ruthenium monosilicide (space group Pm-3m), Ga_Si
functional: DFT-r2SCAN
remark: not checked against measurements; may not be converged with the cell's size
defect formation energy of dissolved Ga, chemical potentials fixed by bulk Ga and bulk Si: 0.10 eV

zirconium boride (space group P6/mmm), Mn_Zr, rich limits from the elemental reference phases or the onset of spontaneous vacancy formation, neglecting secondary compound phases
functional: optB86b-vdW on r2SCAN geometries
remark: not checked against measurements; may not be converged with the cell's size
defect formation energy of dissolved Mn, Zr-rich chemical potentials, bulk Mn reference: 3.52 eV
defect formation energy of dissolved Mn, B-rich chemical potentials, bulk Mn reference: 0.36 eV

amorphous GeSe, one He atom, at one cell's lowest site, centred 3.37 Å from the nearest atom of the undisturbed glass, closest contact He to Se 3.42 Å
functional: r2SCAN+rVV10
remark: not checked against measurements; a learned potential made the glass
insertion energy (from the gas phase, negative when bound): -0.02 eV
ZPE correction to E_sol: 0.02 eV

titanium trialuminide (space group I4/mmm), Sc_Ti
functional: PBEsol on r2SCAN geometries
remark: not checked against measurements
defect formation energy of dissolved Sc, chemical potentials fixed by bulk Sc and bulk Ti: 0.27 eV